Ge (space group R-3m), F_i[0], +2% biaxial (111) strain, 32-atom supercell, elemental reference states by DFT-PBE (remark: doubtful) -> formation enthalpy -1.9 eV
Si3Ge2Sn (space group P3m1), (11-20) facet, H-terminated 8.0 Å slab by DFT-PBEsol -> electron affinity 3.5 eV